{"compound": "CaCuSn2", "space_group": "#63", "method": "r²SCAN", "average imaginary part of the interband relative permittivity (800–2500 nm)": 18}
{"compound": "Ag2AlBa", "space_group": "#166", "method": "r²SCAN", "free-carrier plasma frequency [eV]": 5.10, "root mean square (RMS) electron velocity on the Fermi surface [×10⁵ m/s]": 7.43, "ρ·λ [×10⁻¹⁶ Ω m²]": 15.9, "ħω_p,min [eV]": 1.94, "largest intraband plasma frequency [eV]": 6.10, "ρ0λ along the best axis [×10⁻¹⁶ Ω m²]": 11.5}
{"compound": "BTe2Ti4", "space_group": "#87", "method": "r²SCAN", "avg. Bader vol. (Ti) [Å^3]": 11.7, "avg. Bader vol. (B) [Å^3]": 12.9, "avg. Bader vol. (Te) [Å^3]": 32.4}
{"compound": "AgHgNiF6", "space_group": "C2/c", "method": "HSE06", "calculated E_gap [eV]": 2.25}
{"compound": "MgPt7Sb2P2", "space_group": "I4/mmm", "method": "r²SCAN", "calculated E_gap [eV]": 0.00}
{"compound": "InRh4Zr3", "space_group": "#51", "method": "r²SCAN", "Bader partial charge averaged over Zr sites [e]": 1.63, "Bader partial charge averaged over Rh sites [e]": -1.31, "Bader partial charge averaged over In sites [e]": 0.33}
{"compound": "Al3AuGe2La3", "space_group": "#189", "method": "r²SCAN", "interband ε2 at 3 eV": 19, "interband ε2 at 5 eV": 7.1}
{"compound": "Br6MnNaNp", "space_group": "#163", "method": "HSE06", "calculated E_gap [eV]": 3.80}
{"compound": "praseodymium ruthenate", "space_group": "#227", "method": "r²SCAN", "main component Vzz of the EFG tensor at Ru [×10²¹ V/m²]": -17.8, "η of the EFG at Ru": 0.04, "abs(CQ) for Ru [MHz]": 198, "highest Ru NQR frequency [MHz]": 59.3}
{"compound": "GaTe8Ti4", "space_group": "#216", "method": "HSE06", "calculated E_gap [eV]": 0.46}
{"compound": "Mg2PoSe", "space_group": "#122", "method": "r2SCAN+rVV10", "E_form [eV/atom]": -1.07}
{"compound": "As4HgIn4Se", "space_group": "#160", "method": "r2SCAN+rVV10", "11 component of the elastic stiffness tensor in Voigt notation [GPa]": 97.0, "12 component of the elastic stiffness tensor in Voigt notation [GPa]": 40.3, "13 component of the elastic stiffness tensor in Voigt notation [GPa]": 36.0, "33 component of the elastic stiffness tensor in Voigt notation [GPa]": 107, "44 component of the elastic stiffness tensor in Voigt notation [GPa]": 21.6, "14 component of the elastic stiffness tensor in Voigt notation [GPa]": -8.9}